According to r²SCAN, a neutral Cu vacancy in KCuSe (P63/mmc) (Cu-rich) has a defect formation energy of -0.3 eV.
At the r²SCAN level, V_O^{×} in wolframite-type MnMoO4 (P2/c) (O-rich conditions) shows a defect formation energy of 4.7 eV.
According to r²SCAN, V_Zn^{×} in tetragonal O4SiZn2 (I-42d) (Zn-rich conditions) has a defect formation energy of 7.2 eV.
At the r²SCAN level, V_O^{×} in rhombohedral Ba4NiO12Re2 (R3m) (O-rich conditions) shows a defect formation energy of 3.7 eV.